Computed values

compound	system	functional	remark	Q_Bader of F (ground state) [e]	net Bader charge of the core-ionized fluorine atom, core-hole charge included [e]	increase in the adsorbate's Bader electron population with the core hole (an overestimate of the charge transfer)	spread of initial-state F 1s binding-energy shifts over like sites (maximum minus minimum) [eV]
aminated monoclinic HfO₂(001) (bridging NH₂: 3.8 nm⁻², bridging OH: 3.8 nm⁻²)	F atom (bonded to Mo, and to Hf of the surface; one of 2 alike) of intact adsorbed MoF6, coverage = 0.95/nm2	r2SCAN on r2SCAN+rVV10 geometries	the surface is metastable, as it has a lower form; at best metastable, as a reacted form is lower	-0.71	-0.02	0.22	0.31